Computed values

- hexagonal Rb₃Cl₂Br (space group P-6m2), S_Br center, 1 in 4: PET-OMat-S+D3(BJ) (machine-learned potential) substitution energy 2.92 eV
- monoclinic MnCoSb₄ (space group P2/m): DFT (PBE) volume 21.3 Å³ per atom
- IrPt3Si4 (space group Pm), Co substituting for Ir, 1 in 4: DFT (PBE) density of states within about 0.4 eV of the Fermi level 0.241 states/eV per atom
- 2H-tantalum disulfide, ultrathin sheet, 2 layers: PBE+D3(BJ) cleavage energy 0.59 J/m²
- zinc-blende gallium nitride (space group F-43m), neutral Nᵢ center, 32-atom cell, N-rich: SevenNet-0 (machine-learned potential) defect formation energy 3.44 eV
- rhombohedral Li₂Si (space group R-3m), neutral Liᵢ center, 24-atom cell: RPBE density of states within about 0.4 eV of the Fermi level 0.208 states/eV per atom
- rhombohedral MgZnSe₂ (space group R3m): SevenNet-0 (machine-learned potential) elastic constant C44 16.85 GPa
- trigonal Pb₃S₂Se (space group P-3m1), (10-10) slab, 11.0 Å film: SevenNet-0 (machine-learned potential) surface energy 0.28 J/m²